At the SevenNet-0 (machine-learned potential) level, tetragonal TiAuIn2 in P4/mmm shows an elastic stiffness constant C44 of 11.88 GPa, a ν_VRH of 0.430, a longitudinal sound velocity v_l (polycrystalline) of 3.308 km/s, a polycrystalline transverse sound velocity of 1.162 km/s and a Debye temperature derived from elastic moduli of 145.2 K.
According to PET-OMAD-S (machine-learned potential), tetragonal Ga2AlBN4 in P-42m has an elastic stiffness constant C44 of 177.6 GPa, a ν_VRH of 0.243, an empirically predicted hardness H_V of 20.69 GPa, a longitudinal sound velocity v_l (polycrystalline) of 8.943 km/s, a polycrystalline transverse sound velocity of 5.208 km/s and a Debye temperature derived from elastic moduli of 809.8 K.
At the SevenNet-0+D3(BJ) (machine-learned potential) level, rhombohedral Li2YO6I in R-3 shows an elastic stiffness constant C44 of 59.81 GPa, a ν_VRH of 0.285, a longitudinal sound velocity v_l (polycrystalline) of 6.076 km/s, a polycrystalline transverse sound velocity of 3.334 km/s and a Debye temperature derived from elastic moduli of 487.4 K.
According to PET-OMAD-S (machine-learned potential), tetragonal In4PAs2Sb in P-4m2 has an elastic stiffness constant C44 of 31.72 GPa, a ν_VRH of 0.306, an empirically predicted hardness H_V of 3.494 GPa, a longitudinal sound velocity v_l (polycrystalline) of 3.899 km/s, a polycrystalline transverse sound velocity of 2.059 km/s and a Debye temperature derived from elastic moduli of 223.1 K.
According to MACE-MPA-0 (machine-learned potential), YHf2N3 in P-3m1 has an elastic stiffness constant C44 of 138.3 GPa, a ν_VRH of 0.261, a longitudinal sound velocity v_l (polycrystalline) of 6.071 km/s, a polycrystalline transverse sound velocity of 3.455 km/s and a Debye temperature derived from elastic moduli of 492.9 K.
According to EAM (force field), tetragonal Pt2AgCu3 in P4/mmm (remark: doubtful: it relaxed to a cell whose proportions differ from the given one's by over 8%) has an elastic stiffness constant C44 of 72.32 GPa, a ν_VRH of 0.350, a longitudinal sound velocity v_l (polycrystalline) of 3.887 km/s, a polycrystalline transverse sound velocity of 1.865 km/s and a Debye temperature derived from elastic moduli of 262.6 K.
According to SevenNet-l3i5 (machine-learned potential), tetragonal Mo3Au2 in I4/mmm has an elastic stiffness constant C44 of 66.14 GPa and a ν_VRH of 0.409.
At the PET-OMat-S (machine-learned potential) level, Sr2LaSi6 in P6/mmm shows an elastic stiffness constant C44 of 38.51 GPa and a ν_VRH of 0.394.
According to PET-OMat-S (machine-learned potential), trigonal HgCd3SeTe3 in P3m1 has an elastic stiffness constant C44 of 11.78 GPa, a ν_VRH of 0.329, a longitudinal sound velocity v_l (polycrystalline) of 3.006 km/s, a polycrystalline transverse sound velocity of 1.516 km/s and a Debye temperature derived from elastic moduli of 155.0 K.
According to PET-OMAD-S (machine-learned potential), tetragonal ZrPtPd2 in P4/mmm has an elastic stiffness constant C44 of 105.1 GPa, a ν_VRH of 0.293, a longitudinal sound velocity v_l (polycrystalline) of 4.880 km/s, a polycrystalline transverse sound velocity of 2.640 km/s and a Debye temperature derived from elastic moduli of 350.2 K.
According to PET-MAD-S 1.6 (machine-learned potential), Mg3Pd4Al2 in P-3m1 has an elastic stiffness constant C44 of 43.64 GPa, a ν_VRH of 0.327, a longitudinal sound velocity v_l (polycrystalline) of 4.962 km/s, a polycrystalline transverse sound velocity of 2.514 km/s and a Debye temperature derived from elastic moduli of 337.4 K.
According to GGA-PBEsol, MgHf2Ir in Fm-3m has an elastic stiffness constant C44 of 26.36 GPa, a direction-averaged ω_p of 3.505 eV, a direction-averaged ρλ of 12.30 10⁻¹⁶ Ω m², a ν_VRH of 0.408, a longitudinal sound velocity v_l (polycrystalline) of 3.767 km/s and a polycrystalline transverse sound velocity of 1.483 km/s.
According to PET-OMat-S (machine-learned potential), trigonal Pt2Cd3 in P-3m1 has an elastic stiffness constant C44 of 23.21 GPa, a ν_VRH of 0.380, a longitudinal sound velocity v_l (polycrystalline) of 3.400 km/s, a polycrystalline transverse sound velocity of 1.497 km/s and a Debye temperature derived from elastic moduli of 183.8 K.
According to PET-OMAD-S (machine-learned potential), CaZrP2 in R-3m has an elastic stiffness constant C44 of 69.04 GPa, a ν_VRH of 0.238, a longitudinal sound velocity v_l (polycrystalline) of 6.259 km/s, a polycrystalline transverse sound velocity of 3.668 km/s and a Debye temperature derived from elastic moduli of 442.3 K.
At the PET-OMat-S (machine-learned potential) level, ScAlGe in P-62m shows an elastic stiffness constant C44 of 41.34 GPa, a ν_VRH of 0.283, a longitudinal sound velocity v_l (polycrystalline) of 5.624 km/s, a polycrystalline transverse sound velocity of 3.095 km/s and a Debye temperature derived from elastic moduli of 390.1 K.
According to CAM-B3LYP, tetragonal K3In2Br5 in I4/mmm has an elastic stiffness constant C44 of 4.66 GPa, a ν_VRH of 0.296, a longitudinal sound velocity v_l (polycrystalline) of 2.745 km/s, a polycrystalline transverse sound velocity of 1.477 km/s and a Debye temperature derived from elastic moduli of 146.1 K.